First-principles data

PH3 adsorbed on bare tetragonal SrTiO3(001), SrO-ended, coverage 0.83 per nm², intact by r²SCAN+rVV10 (remark: not checked against measurements; the real surface's reconstruction is left out) -> adsorption energy E_ads (negative = exothermic) -0.41 eV
amorphous 3:2:1 indium-gallium-zinc oxide, O atom (of a hydroxyl; neighbours Zn at 2.03 Å (which has 3 O), In at 2.23 Å (6 O); H at 0.985 Å; 0.98 Å from the defect) at interstitial H (charge +1; as a hydroxyl; nearest metals Zn at 2.4 Å, In at 2.6 Å, Zn at 2.8 Å, Ga at 3.2 Å and Ga at 3.4 Å), 1 eV broadening applied, energy calibrant: measured ZnO peak by r²SCAN with half a core hole (remark: such values missed their lab check; a learned potential made the glass) -> X-ray absorption onset E_onset at the O K edge (0.25 Mb criterion) 532.88 eV, centre of gravity of the oxygen K-edge X-ray absorption spectrum over 528–548 eV 539.73 eV, energy of the 1st of 3 peaks in the oxygen K-edge X-ray absorption spectrum 534.4 eV, O K-edge XAS peak position (peak 2 of 3) 540.6 eV, position of the 3rd of 3 oxygen K-edge X-ray absorption peaks 545.0 eV
elementary step Ir(cyclo[C(CH2CH2)CHCHCHCH])(ads) → Ir(ads) + cyclo[C(CH2CH2)CHCHCHCH](ads) on the Ir(100) surface by harmonic transition-state theory on optB88-vdW//rev-vdW-DF2 (remark: the same calculation in rev-vdW-DF2 missed its lab check on barriers; an adsorbate's ring lies on the surface, and has nearly left its metal; the surface itself rearranges; the barrier may be far too high, as the path may not begin at the reactant's lowest pose; only an estimate, as no saddle converged) -> 200 °C forward rate constant, log10(k/s⁻¹) 6.0, 300 °C forward rate constant, log10(k/s⁻¹) 7.1, 400 °C forward rate constant, log10(k/s⁻¹) 7.9
TiSi2 (Fddd), free-standing 1.24 nm thick (111) film, with a the shortest axis and c the longest, 20 atomic layers, both faces Si-terminated and cut 0.28 Å above the next Si layer, with 4.4 H atoms/nm² adsorbed in an ordered layer on the top face, 300 K, current along [1-10] by PBEsol on rescaled r²SCAN geometries (remark: not checked against measurements) -> ballistic conductance per unit width for a Fermi level shift of -0.2 eV 6.57 G₀/nm, ballistic conductance per unit width for a Fermi level shift of -0.1 eV 6.06 G₀/nm, ballistic conductance per unit width for a Fermi level shift of +0.1 eV 5.10 G₀/nm, ballistic conductance per unit width for a Fermi level shift of +0.2 eV 4.73 G₀/nm
Ge(100)-(2×1), with one H on each dimer atom, etch step (*Ge)Ge(OH)3 + HF(g) → *GeH + GeF(OH)3(g) (HF breaking the last Ge-Ge back bond; once the site has reacted with 2 H2O), 1.28 nm² cell by transition-state theory on HSE06-D3(BJ)//r²SCAN+rVV10 with a ωB97M-V cluster correction (remark: r2SCAN+rVV10 missed its lab check on barriers) -> common logarithm of the rate in s⁻¹ per empty site for crossing the barrier from the gas at 1 Torr and 25 °C -23.5, common logarithm of the rate in s⁻¹ per empty site for crossing the barrier from the gas at 1 Torr and 250 °C -12.3, common logarithm of the rate in s⁻¹ per empty site for crossing the barrier from the gas at 1 Torr and 600 °C -6.3, common logarithm of the rate coefficient in s⁻¹ for crossing the barrier from the adsorbed state at 25 °C -20.8, common logarithm of the rate coefficient in s⁻¹ for crossing the barrier from the adsorbed state at 250 °C -6.4, common logarithm of the rate coefficient in s⁻¹ for crossing the barrier from the adsorbed state at 600 °C 1.4
Hf0.5Zr0.5O2 (polar orthorhombic, No. 29) doped with La on 6.25% of cation sites and H on 3.12% of anion sites, fully relaxed, single Hf15Zr15La2O62H2 SQS by r²SCAN+rVV10 -> one third of the trace of the static dielectric tensor at fixed strain 23.2, long-axis (a) static dielectric constant, strain-clamped 20.2, static dielectric constant along b at fixed strain 24.4, κ along the polar axis c (static, fixed strain) 24.8
shorted capacitor of wurtzite Al0.67Sc0.33N (0001) on Al(111) and under Ru(0001), 8 cation planes thick, ordered alloy with zigzag chains of the rarer cation, fcc Al and hcp Ru strained to fit the film, abrupt single-domain model, polarized toward the top interface by TASK on r²SCAN+rVV10 geometries (remark: the same calculation in HSE06 missed its lab check; an electrode reconstructed) -> Φn (P pointing away from the interface) 1.43 eV, Φn (P pointing toward the interface) 2.24 eV, hole barrier Φh at the interface with negative bound polarization charge 2.65 eV, p-type Schottky barrier with polarisation pointing towards the interface 1.85 eV
Zr (P6_3/mmc), vacancy-mediated tin diffusion, substitutional on the Zr site, paired with V_Zr by RPBE on r²SCAN geometries (remark: the same calculation in r2SCAN missed its lab check on differences between solutes) -> Q with thermal equilibrium vacancies 2.79 eV, diffusion activation energy at constant vacancy concentration 0.74 eV
Os (P6_3/mmc), vacancy-mediated beryllium diffusion, substitutional on the Os site, paired with V_Os by optB86b-vdW on r²SCAN geometries (remark: the same calculation in r2SCAN missed its lab check on differences between solutes) -> Q with thermal equilibrium vacancies 5.35 eV, diffusion activation energy at constant vacancy concentration 2.04 eV
α-cristobalite SiO2(101) slab with 4.9 single Si–OH groups per square nanometer of surface, reaction O-SiH2(NEt2)* + NH3 → O-SiH(NH2)(NEt2)* + H2 (co-reactant's ligand exchange; following O-H* + SiH2(NEt2)2 → O-SiH2(NEt2)* + HNEt2; the grafted Si is bonded to one O of the surface), in-plane supercell area of 1.63 nm² by RPBE//r²SCAN+rVV10 (remark: r2SCAN+rVV10 missed its lab check on barriers; a higher saddle may lie on the way) -> barrier height ΔE‡ referenced to the adsorbed reactant state 1.53 eV, transition state energy ETS referenced to the non-interacting reactants 1.18 eV, E(TS) − E(adsorbed products) 1.64 eV
H on tetragonal MoSi2(112), Si-terminated and precovered with 7.3 H adatoms/nm², in-plane cell area 1.65 nm² by RPBE//rev-vdW-DF2 (remark: the same calculation in rev-vdW-DF2 missed its lab check on clean surfaces; the clean surface's cell may differ in width) -> change in adsorbate binding energy from the clean surface (positive = weakened, negative = strengthened) 0.31 eV
gaseous MoCp(CO)(NO), name: carbonyl(cyclopentadienyl)(nitrosyl)molybdenum by G0W0@ωB97X-D3(BJ)//ωB97X-D3(BJ) (remark: not checked against measurements) -> binding energy of occupied level 19, counted from the highest, with levels of like energy grouped 34.5 eV